## Sr3Mg2Ag2Bi4 (#164)
LDA results
remark: doubtful: it includes the strain energy of another functional's geometry
formation energy: -0.64 eV per atom

## In2Ni3As (#166)
r²SCAN results
formation energy: -0.13 eV per atom

## HfPt2Al (#225)
BEEF-vdW results
formation energy: -0.99 eV per atom

## FeMnPtAu5 (#25)
GGA-PBEsol results
formation energy: 0.05 eV per atom